Calculated properties

low-density amorphous structure of InGaZnO4 at 5.53 grams per cubic centimetre, O atom (bonded to 2 In and 1 Ga; 3.10 Å from the defect) at an O vacancy (charge 0; the missing O was bonded to 1 In, 1 Ga and 2 Zn; nearest metals Ga at 1.6 Å, Zn at 1.8 Å, In at 2.2 Å, Zn at 2.6 Å and Ga at 3.5 Å)
functional: LAK on r2SCAN geometries
remark: such values missed their lab check; a learned potential made the glass
¹⁷O quadrupolar coupling constant C_Q: 4.66 MHz

amorphous In-Ga-Zn oxide (In:Ga:Zn = 3:1:1), O atom (bonded to 2 In, 1 Ga and 1 Zn; 3.76 Å from the defect) at an O vacancy holding one H (charge +1; as H on metal; the missing O was bonded to 2 In, 1 Ga and 1 Zn; nearest metals Ga at 1.9 Å, In at 2.4 Å, In at 2.5 Å, Zn at 2.6 Å and In at 3.4 Å)
functional: HSE06 on r2SCAN geometries
remark: such values missed their lab check; a learned potential made the glass
¹⁷O quadrupolar coupling constant C_Q: 2.64 MHz